Computed values

crystal; space group; case; theory; remark; E_f [eV]
Mg2HfSnO6; R3; neutral Sn-on-Hf antisite, 40-atom cell, from the pure elements; rev-vdW-DF2; doubtful: it includes the strain energy of another functional's geometry; 5.51
triclinic GaCuCl₂I₂; P1; neutral V_Cu center, 36-atom supercell, referenced to the pure elements; r2SCAN+rVV10; doubtful: it includes the strain energy of another functional's geometry; 0.52
trigonal Nb₂TaSiC₄; P3m1; neutral Cᵢ center, 32-atom supercell, referenced to the pure elements; SevenNet-l3i5 (machine-learned potential); -; 2.05
tetragonal Ga₁₂TiY₃; P4/mmm; neutral Ti_Y center (site 1 of 2), 32-atom supercell, referenced to the pure elements; r²SCAN; -; 1.11
monoclinic ordered Zr₀.₂₅Ti₀.₇₅Si₀.₈₇₅Ge₀.₁₂₅; Cm; neutral V_Si center (site 4 of 5), 32-atom supercell, referenced to the pure elements; SevenNet-l3i5 (machine-learned potential); -; 1.97
orthorhombic ordered AlP₀.₂₅As₀.₂₅Sb₀.₅; Amm2; neutral V_As center, 48-atom supercell, referenced to the pure elements; LDA; doubtful: it includes the strain energy of another functional's geometry; 3.82
rhombohedral NbCu₃Se₃Te; R3m; neutral V_Se center, 32-atom supercell, referenced to the pure elements; GGA-PBEsol; -; 3.86
monoclinic AlGa₂N₃; Pm; neutral V_N center (site 4 of 6), 48-atom supercell, referenced to the pure elements; r2SCAN+D3(BJ); doubtful: it includes the strain energy of another functional's geometry; 5.86
tetragonal Al₄ZnCu₃La₂; P4̄m2; neutral Al_La center, 30-atom supercell, referenced to the pure elements; HSE; doubtful: it includes the strain energy of another functional's geometry; 3.32
trigonal TiZr₂Se₆; P3̄m1; neutral V_Se center (site 3 of 3), 36-atom supercell, referenced to the pure elements; r2SCAN+D3(BJ); -; 3.81
Ir7Al; Fm-3m; neutral Al vacancy, 32-atom cell, Al-rich; optPBE-vdW; doubtful; 3.09
Ti4NiAl7; Immm; neutral Ti vacancy (next to 10 Al and 2 Ti), 36-atom cell, from the pure elements; HSE; doubtful: it includes the strain energy of another functional's geometry; 2.71
monoclinic Hg₆SeTe₅; Pm; neutral Hᵢ center, 24-atom supercell, referenced to the pure elements; GGA-PBEsol; doubtful; 0.82
triclinic Nb₂TiAs; P1; neutral Nb_As center, 32-atom supercell, referenced to the pure elements; optB88-vdW; doubtful: it includes the strain energy of another functional's geometry; 3.22
InAlSb2; P-4m2; neutral In vacancy, 32-atom cell, from the pure elements; SOGGA11; doubtful; 1.36
AgCuSnTe3; P21/m; neutral Cu-on-Te antisite (next to 3 Ag, 2 Sn and 1 Te), 24-atom cell, from the pure elements; BEEF-vdW; doubtful: it includes the strain energy of another functional's geometry; 0.62
monoclinic AuPdCa; C2/m; neutral V_Ca center, 36-atom supercell, referenced to the pure elements; r2SCAN+D3(BJ); doubtful: it includes the strain energy of another functional's geometry; 1.78
Sc4Al3N7; Cm; neutral N vacancy (site 5 of 7), 42-atom cell, from the pure elements; r2SCAN+rVV10; -; 4.39
monoclinic InZnSr₆; C2/m; neutral Hᵢ center, 32-atom supercell, referenced to the pure elements; HSE; doubtful: it includes the strain energy of another functional's geometry; -0.68
Mg6MnO8; Fm-3m; neutral O vacancy (5-fold site), 30-atom cell, from the pure elements; r²SCAN; -; 5.62
Ga4AlSb5; Cm; neutral Ga vacancy (site 2 of 4), 30-atom cell, from the pure elements; GGA-PBEsol; doubtful; 1.89
tetragonal yttrium platinum borocarbide; I4/mmm; neutral Cᵢ center, 30-atom supercell, referenced to the pure elements; LDA; doubtful: it includes the strain energy of another functional's geometry; 2.96
monoclinic ordered PbS₀.₂₅Se₀.₅Te₀.₂₅; P2/m; neutral Te_Pb center (next to 1 S, 3 Se and 2 Te), 32-atom supercell, referenced to the pure elements; LDA; -; 1.65
tetragonal Rh₂Ru; I4/mmm; neutral V_Ru center, in the ruthenium-rich limit, using a cell of 27 atoms; r²SCAN; -; 2.24